Calculated properties

## monoclinic K2Cu2NiF6 [C2/m, #12]
r²SCAN+U results
formation energy: -2.10 eV/atom

## orthorhombic Zr2MnNi2 [Immm, #71]
DFT (r2SCAN) results
mean Bader charge (Zr): 1.37 e
mean Bader charge (Mn): -0.04 e
mean Bader charge (Ni): -1.36 e